With r²SCAN+rVV10, we obtain for ZnSnO (P3m1) a cell volume per atom of 16.7 Å³/atom.
Calculations on MgHgSeS (R3m) with derived from AFQMC on cohesion (with the RPA's size correction) yield a correlation contribution to E_coh of 1.14 eV/atom.
With DFT-HSE06, we obtain for GeTcO4 (P21/c) a calculated minimum direct band gap of 2.55 eV.
With DFT-r2SCAN, we obtain for Mn3H2 (Cmcm) a ΔEf of -0.06 eV/atom.
With DFT-r2SCAN, we obtain for RuSi2O6 (C2/c) a maximum local magnetic moment of 1.06 μB, a saturation magnetization of 0.00 T and an energy change from FM to the most stable non-FM ordering of -15 meV per magnetic atom.
Calculations on CaZnHf2N4 (R-3m) with DFT-r2SCAN yield a ΔEf of -1.35 eV/atom.
Calculations on a Ni5Pt2(111) slab (C2/m) with DFT-r2SCAN yield a surface energy σ of 2.09 J/m².
With DFT-r2SCAN, we obtain for MgSi5 (P2_1/m) a volumetric mass density of 2.29 g/cc, a cohesive energy per atom of 4.17 eV/atom and a N(EF) of 0.072 per eV per atom.